Calculated properties

## hydroxylated monoclinic HfO2(-111), with 2.3 terminal OH and 2.3 bridging OH per nm², band of the O-H stretch of hydrogen-bonded OH bonded to two Hf (the lower in wavenumber of 2 such; one mode per cell) at the reacting site after the step O-H* + Hf(OMe)4 → O-Hf(OMe)3* + MeOH, 1.3 nm² cell
rev-vdW-DF2 results
remark: such values missed their lab check in r2SCAN+rVV10; the product may have lower forms
harmonic vibrational wavenumber ν̃: 3098 cm⁻¹